Computed values

Task: estimate the PBEsol result for yavapaiite-type SrGeP₂O₈ (C2/m, #12) (+0.5% uniaxial strain along [010]).
Answer: strain energy per atom 0.208 meV atom⁻¹ and uniaxial normal stress (compression negative) 1.091 GPa

Q: What does PET-OMat-S (machine-learned potential) give for Ta₅Ru (Cmmm, #65) (+4.5% uniaxial strain along [100], other dimensions held)?
A: The strain energy per atom is 27.55 meV atom⁻¹ and the uniaxial normal stress (compression negative) is 10.93 GPa.

Q: What does rMS-RPBEl give for β-HgS (F4̄3m, #216) (+2.4% shear strain between [110] and [001])?
A: The strain energy per atom is 1.170 meV atom⁻¹ and the shear stress σs is 0.589 GPa.

Task: estimate the r²SCAN+rVV10+SOC result for Na₂LaBiTeS₃ (Pm, #6) (-0.5% uniaxial strain along [001]).
Answer: strain energy per atom 0.114 meV atom⁻¹ and uniaxial normal stress (compression negative) -0.278 GPa

Q: What does rVV10 give for Sn₂TiS₂Se₄ (P3̄m1, #164) (-1.5% biaxial strain in the (0001) plane)?
A: The strain energy per atom is 4.332 meV atom⁻¹ and the mean in-plane normal stress in the tension-positive convention is -1.869 GPa.

Q: What does PET-OMat-S+D3(BJ) (machine-learned potential) give for beta-GaSe (P63/mmc) (-1.5% uniaxial strain along [1-100])?
A: The strain energy per atom is 1.432 meV atom⁻¹ and the uniaxial normal stress (compression negative) is -1.319 GPa.

Task: estimate the PET-OMat-S (machine-learned potential) result for Sc₄AsSe₃ (Cmmm, #65) (+3% biaxial strain in the (001) plane).
Answer: strain energy per atom 14.44 meV atom⁻¹ and mean in-plane normal stress in the tension-positive convention 3.624 GPa

Task: estimate the GFN1-xTB (tight binding) result for SnGe (P6₃mc, #186) (-0.5% uniaxial strain along [0001]).
Answer: strain energy per atom 0.180 meV atom⁻¹ and uniaxial normal stress (compression negative) -0.457 GPa